DFT results

ZrCoGe (Pnma) (+1% biaxial strain in the (001) plane) was studied in HSE, where its calculated band gap equals 0.0 eV.
Within r²SCAN, Cd2SnSe3S (Cm, no. 8) (uniaxially strained by +2.4% along [001]) is found to have a calculated smallest direct gap of 1.586 eV.